| crystal | space group | system | method | remark | result |
|---|---|---|---|---|---|
| MgAl2O4 | Imma | neutral Mg-on-Al antisite (4-fold site), 28-atom cell | GGA-PBEsol | doubtful | total magnetization of the cell 0.499 μ_B; largest on-site spin moment 0.152 μ_B |
| Ga4AlP5 | Imm2 | neutral P vacancy (next to 2 Al and 2 Ga), 30-atom cell | r²SCAN | doubtful: the moment doesn't fit the electron count, so bands are partly filled on this k-mesh | total magnetization of the cell 0.574 μ_B; largest on-site spin moment 0.054 μ_B |
| monoclinic Ti3GeO8 | P2/m, monoclinic | neutral vacancy on the Ti sublattice (site 2 of 2), calculated in a cell of 48 atoms | rev-vdW-DF2 | doubtful | total magnetization of the cell 0.013 μ_B |
| trigonal ordered In0.75Ga0.25Te0.5Se0.5 | P3m1, trigonal | neutral In-on-Te antisite (next to 3 In), calculated in a cell of 32 atoms | PBE+D3 | doubtful | total magnetization of the cell 0.001 μ_B; largest on-site spin moment 0.000 μ_B |
| hexagonal CdTe | - | neutral vacancy on the Cd sublattice, calculated in a cell of 36 atoms | GGA-PBEsol | doubtful | total magnetization of the cell 0.460 μ_B; largest on-site spin moment 0.036 μ_B |
| LN-type ZnTiO3 | - | Al dopant on a Zn site, x_Al = 12.5% | GGA-PBEsol | - | total magnetization of the cell 1 μ_B; largest on-site spin moment 0.149 μ_B |
| monoclinic ordered MgS0.5Te0.5 | Cm, monoclinic | Bi dopant on a Te site (site 1 of 2), x_Bi = 12.5% | HSE03 | doubtful | total magnetization of the cell 0.021 μ_B; largest on-site spin moment 0.002 μ_B |
| InGaN2 | P3m1 | C substituting for N (next to 1 Ga and 3 In), 1 in 18 | GGA-PBE | doubtful: the moment doesn't fit the electron count, so bands are partly filled on this k-mesh | total magnetization of the cell 0.819 μ_B; largest on-site spin moment 0.213 μ_B |